DFT results

When an ordered monolayer of the alkyne C6H10 (R-C≡CH → RCC* + ½ H2, R = butyl) on pristine RuAl(110) (5.32 × 10¹⁴ molecules/cm², 2 per cell) is calculated with optB88-vdW on rev-vdW-DF2 geometries (remark: this kind of calculation missed its lab check; r2SCAN+rVV10's magnetism here may be an artefact; such changes were mostly too negative; noisy by about 0.05 eV), the work function difference (coated minus uncoated) is -1.26 eV. When the reaction Mo(PhEt)2* → Mo(cyclo[C(CHCH3)CHCHCHCHCH])(PhEt)* + H* on Mo(321) precovered with 7.8 O per nm² (1.67 nm² cell, PhEt: ethylbenzene) is calculated with optB88-vdW//rev-vdW-DF2 (remark: the same calculation in rev-vdW-DF2 missed its lab check on clean surfaces' barriers), the energy of the activated complex relative to the reactant in the gas phase is -1.82 eV.